When a monoclinic Ga2RuNi6Mn3Sc6(111) slab (C2/m, no. 12) is calculated with DFT (r2SCAN), the surface energy is 1.8 J/m².